Simulation summary

Crystal; Symmetry; Case; Functional; Remark; Result; observed
In3GaP2As2; Amm2; -; PET-MAD-S 1.6 (machine-learned potential); without LO-TO splitting; highest-frequency Γ mode without LO–TO splitting 320 cm-1; -
Sn2Sc2S5; P-3m1; -; r²SCAN+rVV10; -; "ρ 3.963 g/cm3; average nearest-neighbour interatomic distance 2.677 angstrom; unit-cell edge length a 3.858 angstrom; unit cell dimension c 15.85 angstrom; average distance from the S site to the atoms in its nearest-neighbour shell 2.748 angstrom"; -
zinc-blende AlAs; -; -; AFQMC; -; crystal binding energy relative to isolated atoms 3.885 eV/atom; cohesive energy = 3.78 eV per atom (bulk 3D crystal)
Ca2LaNbO6; C2/m; -; AM05; -; V/N 14.1 A^3/atom; -
La6As3PSe2; C2; -; r²SCAN+SOC; -; "density of states N(E) averaged over approximately EF ± 0.4 eV 0.341 states/eV per atom; E_mix (ref. La3As2Se and La3P2Se, both Immm) 0.953 meV per atom"; -
LuMoO4F; P-1; -; DFT-r2SCAN; doubtful; direction-averaged hole mass mh (harmonic mean) 6.006 m_e; -
Be4SeO3; P-43m; -; DFT (LDA); -; V/N 8.9 A^3/atom; -
MgCu2SiSeTe3; Cm; under biaxial strain of +1.5% in the (001) plane; HISS; -; V/N 26.6 A^3/atom; -
ZnLi3; Pm-3m; -; DFT (LDA); without LO-TO splitting; highest-frequency Γ mode without LO–TO splitting 426 cm-1; -
CdI2-type SnSe2; -; under biaxial strain of -1.5% in the (0001) plane; r²SCAN+D3(BJ); without LO-TO splitting; highest-frequency Γ mode without LO–TO splitting 260 cm-1; -
CoNi3Al2; P2/m; -; DFT-r2SCAN; -; wavenumber of the lowest-lying optical phonon at the Brillouin zone centre (negative if imaginary) 111.6 cm-1; -
WMo8; I4/mmm; under biaxial strain of +3.6% in the (100) plane; AM05; -; density of states N(E) averaged over approximately EF ± 0.2 eV 0.654 states/eV per atom; -
WNb; P21/m; -; TPSS; -; "density of states N(E) averaged over approximately EF ± 0.2 eV 0.686 states/eV per atom; Fermi-surface average of vF 6.003 10⁵ m/s"; -
WRuAl2; Cmcm; -; DFT-PBEsol; -; V/N 14.3 A^3/atom; -
CsS; P-6m2; -; DFT-HSE06; -; calculated min. direct gap 3.047 eV; -
K4AuCl3; Pm-3m; -; DFT-PBEsol; -; CBM effective mass 0.63 m_e; -